Computed values

| crystal | space group | case | functional | remark | result |
|---|---|---|---|---|---|
| zirconium(IV) silicate (ZrSiO4) | I41/amd, No. 141 | Pb replacing Si (Pb_Si) | r2SCAN | this charge state isn't settled | d_min(Pb–O), q = -1 2.05 Å; lead displacement from the lattice site in the -1 charge state 0.61 Å; d_min(Pb–O), q = -2 2.18 Å; lead displacement from the lattice site in the -2 charge state 0.76 Å |
| clean GaAs(110) surface after uptake of 1.5 Br atoms/nm² | - | removal of one surface atom as GaBr(g), 1.35 nm² surface cell | rev-vdW-DF2//r²SCAN+rVV10 | not checked against measurements; an upper bound | energy cost of removal at the easiest site found, with any ligands abstracted from the surface 1.93 eV |
| 2H-moly disulfide | - | C replacing S complexed with Cl replacing S (C_S–Cl_S), 2H polytype, at the measured lattice, charge -1, atom: Mo with 1 C at 1.99 Å, 4 S at 2.40 to 2.42 Å and 1 Cl at 2.56 Å, 2.0 Å from the defect | HSE06 ΔSCF on r²SCAN geometries | such values missed their lab check, which had only other elements | EB(Mo 3d) − EB(Mo 3d, perfect crystal) -0.47 eV |
| the reaction RhF6* → RhF5* + F* on Si-terminated MnP-type RhSi(011) (axes b < a < c) precovered with 7.6 CH3 per nm² | - | 1.58 nm² cell | harmonic transition-state theory on optB88-vdW//rev-vdW-DF2 | the same calculation in rev-vdW-DF2 missed its lab check on clean surfaces' barriers; the layer rearranges into a higher form than its reference, and a lower one may exist; the search may have missed a lower arrangement of the layer; any barrier to entering the layer is left out; may be too fast, as any rise to the separated fragments isn't counted | log10 of the probability of reaction per impinging gas molecule at 300 °C, provided the layer does not block it 0.0 |
| α-cristobalite SiO2(101) at a hydroxyl coverage of 4.9 nm⁻² (one OH per silanol Si) | - | reaction O-Zr(NEtMe)3* → O-ZrH(NEtMe)2* + MeN=CHMe (β-hydride elimination; following O-H* + Zr(NEtMe)4 → O-Zr(NEtMe)3* + HNEtMe; the grafted Zr is bonded to one O and one OH of the surface), 1.63 nm² supercell | r²SCAN+rVV10 | - | slab HOMO energy vs. vacuum before reaction -4.76 eV; slab ε_LUMO referenced to the vacuum level (before reaction) -1.18 eV; change in outward electric dipole moment per cell on forming the activated complex from the unreacted surface 0.28 e Å |
| beta-trisilicon tetranitride | - | Mg replacing Si complexed with Ti replacing Si (Mg_Si–Ti_Si), total magnetic moment 0 μB for q = 0 and 1 μB for q = -1, metastable configuration at q = -1 | HISS | such values missed their lab check | reorganisation energy λ for q = -1, starting at the q = 0 equilibrium geometry 3.35 eV |
| HfSiO4 | I41/amd | F on O's site next to Ti on Hf's site, in its lowest form at each charge | r2SCAN | not checked against measurements | (−1/0) charge transition level above the VBM 5.05 eV; dε(0/-1)/dP, referenced to the VBM 39 meV/GPa; pressure dependence of the (0/-1) level depth below EC, d(EC − ET)/dP -14 meV/GPa |
| dissociation of adsorbed CH3CNCH2 into adsorbed CH3C and CH2N on the (101) surface of θ-CuAl2, Al/Cu-terminated | - | - | harmonic transition-state theory on r²SCAN+rVV10//rev-vdW-DF2 | the same calculation in rev-vdW-DF2 missed its lab check on barriers | lg(k_fwd/s⁻¹) at 200 °C -1.8; lg(k_fwd/s⁻¹) at 300 °C 0.8; lg(k_fwd/s⁻¹) at 400 °C 2.7 |
| cubic diindium trioxide | - | Mo replacing In complexed with an O self-interstitial (Mo_In–O_i), charge +1, C1 symmetry, local vibrational mode: the 2nd highest of 6 | r2SCAN | - | normalised kinetic energy distribution (KED) weight in the mode for a neighbouring O atom 2.40 Å away from the defect's O 0.44; mode kinetic energy fraction on the defect O 0.16; normalised kinetic energy distribution (KED) weight in the mode for a neighbouring O atom 2.50 Å away from the defect's O 0.11; normalised kinetic energy distribution (KED) weight in the mode for a neighbouring O atom 2.31 Å away from the defect's O 0.05; normalised kinetic energy distribution (KED) weight in the mode for a neighbouring O atom 2.58 Å away from the defect's O 0.04; squared amplitude of the normalized mass-weighted eigenvector on a Mo atom 1.79 Å from the defect O 0.04 |
| hexagonal gallium mononitride | - | S replacing N complexed with a Ga vacancy (S_N–V_Ga), total magnetic moment 3 μB for q = +1 and 2 μB for q = 0, metastable configuration at q = 0 | r2SCAN | the spin is unsure; such energies were too low in their lab check | vertical photoluminescence energy for electron capture at charge +1 1.35 eV; vertical excitation energy from the defect level to the CBM, initial charge state 0 2.18 eV; classical (Franck-Condon) emission energy for radiative hole capture at charge 0 0.18 eV; vertical optical transition energy for hole ionization at q = +1 1.02 eV |
| monoclinic HfO2 | P21/c | C on O's site next to Ca on Hf's site, charge 0, spin 1, on the O site with 3 Hf at a mean 2.08 Å, about C1 symmetry, nucleus: Hf with 6 O at 2.10 to 2.17 Å and 1 C at 2.34 Å, 2.34 Å from the atom with the most spin | DD-PBE0 on HSE06 geometries | - | Voronoi spin population of the atom 0.083 electrons |
| the gas-phase dissociative ionization e⁻ + BH2(NiPr2) → BH(NiPr2) + H⁺ + 2 e⁻ | - | - | PBE0-D3(BJ)//ωB97X-D3(BJ) | not checked against measurements | thermodynamic energy threshold E_thr at 0 K 17.95 eV |
| isolated Sb adatom at the A step of stepped Ag(111) (square microfacet) | - | - | RPBE | not checked against measurements | adsorption energy at the base of the step, with respect to an isolated atom (negative means binding) -2.772 eV |
| H-free a-SiO_xC_y with 9 at.% C (cell composition Si42C10O64) | - | reaction Si-C + H2S → Si-SH + H-C of one molecule with one Si-C bond, one typical bond, r(Si–C) = 1.88 Å, CN(attacked Si) = 2 O + 2 C, CN(leaving C) = 4 Si, θ at C = 87°, 109°, 139° relative to the bond | PBE0-D3(BJ) on r²SCAN+rVV10 geometries | the glass is a bond-switching model | calculated Eg(Γ) before the molecule arrives 6.84 eV; calculated supercell band gap at Γ with the unreacted molecule nearby 5.82 eV; calculated Γ-point band gap of the cell at the transition state 5.20 eV; calculated product-state energy gap of the cell at the Gamma point 5.82 eV |
| protolytic elimination of HF from Nb(NH2)F4 + NH3 to form Nb(NH2)2F3 in the gas phase | - | - | ωB97X-D3(BJ) | - | 298 K reaction entropy at 1 bar -4.5 J/(mol K); reaction zero-point energy change ΔE_ZPE -6.3 kJ/mol |
| substrate-free (10-11) slab of 6 cation planes cut from hexagonal La2O3 (space group P-3m1) | - | indexed using lattice parameters 3.9, 3.9 and 6.1 Å, 2×1 simulation cell, 5 H2O per 55 Å² added to each of the two surfaces | r²SCAN on r²SCAN+rVV10 geometries | not checked against measurements | ΔE vs. bulk hexagonal (P-3m1) plus isolated H2O at 0 K -263.3 meV per cation |
| gaseous (COF)2 | - | name: oxalyl fluoride | binary-encounter-Bethe (BEB) theory on G0W0 levels//ωB97X-D3(BJ) | not checked against measurements | 200 eV total electron ionisation (EI) cross-section 7.12 Å²; 500 eV total electron ionisation (EI) cross-section 4.66 Å²; 1000 eV total electron ionisation (EI) cross-section 2.96 Å² |
| splitting of surface-bound Ir(CH3C(O)CHC(CH2)O)(CO)2 into surface-bound Ir(CO)2 and CH3C(O)CHC(CH2)O on iridium(100) | - | - | optB88-vdW//rev-vdW-DF2 | the same calculation in rev-vdW-DF2 missed its lab check; no saddle was found on the path | maximum energy along the proposed reaction path, relative to the adsorbed reactant 0.48 eV |
| amorphous InZnO_x (In/Zn = 2/1) | - | O atom (bonded to 2 In and 2 Zn; 3.70 Å from the defect) at an O vacancy holding one H (charge -1; as H on metal; the missing O was bonded to 3 In; nearest metals In at 1.7 Å, In at 2.3 Å, In at 2.5 Å, In at 3.0 Å and In at 3.0 Å) | LAK on r²SCAN geometries | such values missed their lab check; a learned potential made the glass; the structure isn't a minimum in HSE06; it may ionize in a larger cell; metals trap two of the electrons, and in HSE06 such forms are almost never as stable as charge +1 | C_Q(¹⁷O) 2.14 MHz |
| amorphous phase of In-Ga-Zn-O with 10:1:1 cation stoichiometry | - | In atom (bonded to 6 O; 3.53 Å from the defect) at interstitial H (charge -1; as a hydroxyl; nearest metals Zn at 2.5 Å, In at 2.6 Å, In at 2.8 Å, In at 2.9 Å and In at 3.3 Å) | LAK on r²SCAN geometries | such values missed their lab check, which had only other elements; a learned potential made the glass; it may ionize in a larger cell; metals trap two of the electrons, and in HSE06 such forms are almost never as stable as charge +1 | quadrupole coupling constant C_Q of ¹¹⁵In 287 MHz |
| Mn_5 on bare Si(100)-p(2×2) featuring buckled surface dimers, no passivation | - | lowest-lying isomer found, unreacted with the support | rev-vdW-DF2 | the same calculation in r2SCAN+rVV10 missed its lab check; an atom lies within the surface; the intact adatom is only metastable; the flat form isn't level | −E_form per atom of the adsorbed cluster, relative to isolated adatoms (positive = stable) 0.28 eV; energy to remove one atom from the cluster as an isolated adatom 0.28 eV |
| 6L WS2 with layer sequence AbA–BcB–CaC–BcB–AbA–BcB (bottom to top) | - | stacking listed bottom to top, anions in uppercase | r²SCAN+rVV10 | not checked against measurements | zone-center VBM energy with the top-side vacuum level set to zero -5.291 eV; fraction of the VBM state localized on layer 1 from the bottom 3 %; fraction of the VBM state localized on layer 2 from the bottom 20 %; fraction of the VBM state localized on layer 3 from the bottom 39 %; fraction of the VBM state localized on layer 4 from the bottom 27 %; fraction of the VBM state localized on layer 5 from the bottom 9 % |
| the reaction N2H4* → NH2NH* + H* on Mo(321) precovered with 6.3 Br per nm² | - | 1.11 nm² cell | harmonic transition-state theory on optB88-vdW//rev-vdW-DF2 | the same calculation in rev-vdW-DF2 missed its lab check on clean surfaces' barriers; the barrier may be too high, as the path starts above the reactants' lowest state; any barrier to entering the layer is left out | log10 of the probability of reaction per impinging gas molecule at 300 °C, provided the layer does not block it 0.0 |
| the reaction SiCl3OH* → SiCl3* + OH* on Si-terminated Mo3Si(110) precovered with 11.8 O per nm² | - | 1.35 nm² cell | harmonic transition-state theory on RPBE//rev-vdW-DF2 | the surface itself rearranges; it may split as it lands; the layer has a lower arrangement that the search missed; only an estimate, as no saddle converged; the reactant is unbound in this method, so this means little | lg(k_fwd/s⁻¹) at 200 °C -10.5; lg(k_fwd/s⁻¹) at 300 °C -6.4; lg(k_fwd/s⁻¹) at 400 °C -3.4 |